Calculated properties

* full-Heusler MnCo₂Al, (001)-plane biaxial strain: +0.8%: HSE06 hybrid DFT (remark: doubtful) lowest optical phonon at the zone centre (negative if imaginary) 176.6 cm⁻¹
* ordered ScTe₀.₅Se₀.₅ (space group P-6m2, No. 187): PET-OMat-S (machine-learned potential) lowest optical phonon at the zone centre (negative if imaginary) 127.5 cm⁻¹
* CaCo₂Si₂ (space group I4/mmm, No. 139), ε_[110] = +1%, uniaxial: r2SCAN meta-GGA lowest optical phonon at the zone centre (negative if imaginary) 211.1 cm⁻¹
* GaSF (space group R3m, No. 160), at a pressure of 2 GPa: HSE06+D3 lowest optical phonon at the zone centre (negative if imaginary) 110.0 cm⁻¹